First-principles data

| formula | space group | case | functional | remark | quadrupolar coupling constant of ⁹¹Zr [MHz] |
|---|---|---|---|---|---|
| monoclinic ZrO₂ | P2₁/c | Ta_Zr-Hᵢ pair, charge +1, spin 1/2, about C1 symmetry, nucleus: Zr with 7 O at 2.05 to 2.26 Å, 3.54 Å from the atom with the most spin | PBEsol on HSE06 geometries | not checked against measurements; this charge is never the stable one | -21.5 |
| HfZrO₄ | Pc | Ga_Hf-Vac_O pair, polar orthorhombic phase, Hf and Zr in alternate (001) planes, charge -2, spin 1/2, on the O site with 2 Hf and 1 Zr at a mean 2.11 Å, about C1 symmetry, nucleus: Zr with 7 O at 2.05 to 2.30 Å, with the most spin | DD-PBE0 on HSE06 geometries | not checked against measurements | 24.9 |